Formula  Symmetry  Case  Functional  Remark  Result
Ta5Mo3  P4/mmm  (110) surface, 9.1 Å film  PBEsol  -  density of states within about 0.2 eV of the Fermi energy 0.857 states/eV per atom
La6Rh2CoAu  R3  neutral La vacancy (site 1 of 2), 30-atom cell  optB86b-vdW  -  density of states within about 0.4 eV of the Fermi energy 0.836 states/eV per atom
MoW  Amm2, #38  (0 1 0) facet, 8.9-Å-thick slab  LDA (VWN)  doubtful: it includes the strain energy of another functional's geometry  specific surface energy 3.46 J/m^2
HfFeMnSi2  I-4m2, #119  neutral C_i defect, 25-atom simulation cell  MS1  -  density of states within about 0.4 eV of the Fermi energy 0.484 states/eV per atom; spin polarization around the Fermi energy -20.54 %; net magnetic moment of the simulation cell (spin only) 18.58 μ_B; largest atomic spin magnetic moment 2.563 μ_B
PtMo2Ti3  P4/mmm, #123  (1 1 0) facet, 6.7-Å-thick slab  HSE06  -  electron work function 4.41 eV
Mg7Pt2Au2  Imm2  Li substituting for Mg (next to 1 Au, 8 Mg and 3 Pt), 7.14% Li  vdW-DF3-opt2  -  density of states within about 0.4 eV of the Fermi energy 0.337 states/eV per atom
RhTi2Si2  P4/mbm, #127  -  SCAN  -  density of states within about 0.4 eV of the Fermi energy 0.493 states/eV per atom
La2Ni2O5  C2/c  P substituting for O (4-fold site), 1 in 20  HSE06  -  net magnetic moment of the simulation cell (spin only) 1 μ_B; largest atomic spin magnetic moment 0.265 μ_B
GaAuPd2Sc4  R-3m, #166  (10-10) facet, 4.0-Å-thick slab  MS1  -  electron work function 3.23 eV
TaNbW2S8  P3m1  neutral W vacancy (site 2 of 2), 36-atom cell  HISS  -  density of states within about 0.4 eV of the Fermi energy 0.298 states/eV per atom
Mg5CuO6  C2/m  Ag substituting for Cu, 1 in 4  r²SCAN+rVV10  -  largest atomic spin magnetic moment 0.675 μ_B
GaInPd2Ti2  P-6m2, #187  Mn_Ti defect, substituted fraction x = 1/12  PBEsol  doubtful  energy of substitution 1.20 eV
Ga2Al2PSb3  Cm  -  PBEsol  -  lowest Γ-point phonon frequency excluding acoustic modes (imaginary reported as negative) 45.11 cm^-1
BiAuCa2  Fm-3m, #225  (1 1 0) facet, 7.9-Å-thick slab  r²SCAN  -  computed E_g 0.00 eV
Pd2SeS3  P21, #4  (1 0 0) facet, 11.5-Å-thick slab  PBEsol  -  density of states within about 0.2 eV of the Fermi energy 0.303 states/eV per atom
Pt2Cu  -  (0001) film, about 13 Å thick, with Ni for the outermost Pt  LDA (VWN)  doubtful  net magnetic moment μ 0.23 μ_B/atom